Computed values

formula  symmetry  system  theory  mean electron effective mass [electron masses]
GeZrO4  P-4m2, #115  -  r²SCAN  0.30
ordered Ga0.75Al0.25As  Amm2, #38  external pressure of 2 GPa  PBE  0.04